First-principles data

## Cs2NiBr5 (I4mm, no. 107)
DFT-PBEsol results
remark: doubtful: the gap is so narrow that the bands may be inverted
hole eff. mass (directional harmonic avg.): 1.306 m_0

## Pt2BrCl5I2 (Cm, no. 8)
HSE06+D3(BJ) results
remark: doubtful
hole eff. mass (directional harmonic avg.): 1.128 m_0
energy relative to the composition-weighted average of PtCl3I and PtBr3I in their C2/m forms: -7.583 meV atom⁻¹

## K3Ag3Sb2 (R-3m, no. 166)
rev-vdW-DF2 results
remark: doubtful
hole eff. mass (directional harmonic avg.): 0.584 m_0

## Cu2MgGeS2Te2 (Fmm2, no. 42)
HISS results
remark: doubtful
hole eff. mass (directional harmonic avg.): 0.436 m_0

## Sc2As2STe5 (R3m, no. 160)
DFT-r2SCAN results
hole eff. mass (directional harmonic avg.): 0.345 m_0

## AlB4N5 (R3m, no. 160)
DFT-PBEsol results
hole eff. mass (directional harmonic avg.): 0.977 m_0
GH: 242.0 GPa
Young's modulus (Voigt–Reuss–Hill average): 581.0 GPa
single-crystal elastic constant C11: 694.4 GPa
single-crystal elastic constant C12: 140.8 GPa

## NbV3O10 (P1, no. 1)
DFT-PBEsol results
remark: doubtful
hole eff. mass (directional harmonic avg.): 6.603 m_0

## NaScS2 (P-3m1)
DFT-r2SCAN results
hole eff. mass (directional harmonic avg.): 0.508 m_0